| crystal | symmetry | system | functional | result |
|---|---|---|---|---|
| CuAl2-type NiTa2 | - | ε_biax = +2% in the (100) plane, all other strains zero | EAM (force field) | energy relative to the unstrained cell 12.63 meV/atom; mean in-plane stress, positive in tension 6.336 GPa |
| BeZnSe2 | R3m | +3% uniaxial strain along [0001], other dimensions held | MACE-MPA-0 (machine-learned potential) | energy relative to the unstrained cell 7.332 meV/atom; uniaxial stress, positive in tension 3.708 GPa |